Calculated properties

Formula; Theory; Remark; Log10 of an upper bound on the rate constant in cm³ molecule⁻¹ s⁻¹ (100 °C, high-pressure limit); Log10 of an upper bound on the rate constant in cm³ molecule⁻¹ s⁻¹ (200 °C, high-pressure limit); Log10 of an upper bound on the rate constant in cm³ molecule⁻¹ s⁻¹ (300 °C, high-pressure limit); Log10 of an upper bound on the rate constant in cm³ molecule⁻¹ s⁻¹ (400 °C, high-pressure limit)
the gas-phase protolysis Hf(OH)F3 + H2O → Hf(OH)2F2 + HF; collision-limit rate theory on r2SCAN-D4//ωB97X-D3(BJ); "the same calculation in ωB97M-V missed its lab check on rates; no saddle was found, and the real rate may be far lower"; -16.1; -14.5; -13.5; -12.7
gas-phase ligand exchange ScCp2Cl + GeH4 → ScHCp2 + GeH3Cl; collision-limit rate theory on PBE0-D3(BJ)//ωB97X-D3(BJ); "not checked against measurements; no saddle was found, and the real rate may be far lower"; -30.0; -25.5; -22.5; -20.4
protolytic ligand substitution of InF3(g) with (CH3)3CNH2(g) that produces In((CH3)3CNH)F2(g) and releases HF(g); collision-limit rate theory on CCSD(T)//ωB97X-D3(BJ); "the same calculation in ωB97M-V missed its lab check on rates; no saddle was found, and the real rate may be far lower; the pair may be trapped as a complex"; -11.1; -10.9; -10.8; -10.7
gas-phase ligand exchange SiH(N(CH3)2)3 + AlCl3 → SiHCl(N(CH3)2)2 + Al(N(CH3)2)Cl2; collision-limit rate theory on r2SCAN-D4//ωB97X-D3(BJ); "not checked against measurements; no saddle was found, and the real rate may be far lower; the pair may be trapped as a complex; a second search found a slower path, over a saddle"; -9.9; -9.8; -9.7; -9.6
gas-phase reaction TiH2F2 + H2 → TiH3F + HF; collision-limit rate theory on PBE0-D3(BJ)//ωB97X-D3(BJ); "the same calculation in ωB97M-V missed its lab check on rates; no saddle was found, and the real rate may be far lower"; -39.0; -32.5; -28.2; -25.3
the gas-phase ligand exchange ScCl3 + In(CH3)3 → Sc(CH3)Cl2 + In(CH3)2Cl; collision-limit rate theory on ωB97M-V//ωB97X-D3(BJ); "not checked against measurements; no saddle was found, and the real rate may be far lower; the pair may be trapped as a complex"; -16.2; -14.6; -13.5; -12.7
the gas-phase ligand exchange InF3 + TiCl4 → InClF2 + TiCl3F; collision theory for hard spheres 5 Å across; "not checked against measurements; no saddle was found, and the real rate may be far lower; one step's saddle wasn't found in DFT; the pair may be trapped as a complex"; -9.6; -9.6; -9.5; -9.5
ligand redistribution ZrH2Cl2(g) + BH3(g) → ZrH3Cl(g) + BH2Cl(g); collision-limit rate theory on PBE0-D3(BJ)//ωB97X-D3(BJ); "not checked against measurements; no saddle was found, and the real rate may be far lower; the pair may be trapped as a complex"; -25.3; -21.8; -19.5; -17.9
the gas-phase protolysis ScCl3 + CH3OH → Sc(CH3O)Cl2 + HCl; collision-limit rate theory on CCSD(T)//ωB97X-D3(BJ); "the same calculation in ωB97M-V missed its lab check on rates; no saddle was found, and the real rate may be far lower; the pair may be trapped as a complex"; -10.7; -10.4; -10.3; -10.2
gas-phase ligand exchange MgCp2 + AlCl3 → MgCpCl + AlCpCl2; collision-limit rate theory on CCSD(T)//ωB97X-D3(BJ); "not checked against measurements; no saddle was found, and the real rate may be far lower; the pair may be trapped as a complex"; -13.0; -12.0; -11.3; -10.8
vapor-phase conversion of Rh(CH2CHCH2)(CO) into RhH(CH2CHCH2)Br(CO) via HBr oxidative addition; collision theory for hard spheres 5 Å across; "not checked against measurements; no saddle was found, and the real rate may be far lower; may be far slower at low pressure"; -9.5; -9.5; -9.4; -9.4
gas-phase reaction Sc(CH3O)Cl2 + CH3OH → Sc(CH3O)2Cl + HCl; collision-limit rate theory on r2SCAN-D4//ωB97X-D3(BJ); "the same calculation in ωB97M-V missed its lab check on rates; no saddle was found, and the real rate may be far lower; the pair may be trapped as a complex"; -14.1; -13.2; -12.6; -12.2